Calculated properties

r2SCAN with spin–orbit coupling run on Sc5Co2Cu (I4/mcm) finished: magnetocrystalline anisotropy constant = 0.10 MJ/m³, magnetocrystalline anisotropy energy = 0.046 meV per magnetic atom